Computed values

ZrO2 (space group Pca21) was studied in r2SCAN, where its compliances at 0 K (S11) equals 3.50 1/TPa, its compliances at 0 K (S22) equals 3.20 1/TPa, its compliances at 0 K (S33) equals 3.04 1/TPa, its compliances at 0 K (S12) equals -0.98 1/TPa, its compliances at 0 K (S13) equals -0.57 1/TPa and its compliances at 0 K (S23) equals -0.80 1/TPa.